First-principles data

| formula | symmetry | method | result |
|---|---|---|---|
| Li4YTaO6 | C2 | SevenNet-0 (machine-learned potential) | lowest Γ-point phonon frequency excluding acoustic modes (imaginary reported as negative) 64.66 cm⁻¹ |
| Mo2Ga | P6_3/mmc | DFT (PBE) | c-axis resistivity–mean free path product 14.23 10⁻¹⁶ Ω m² |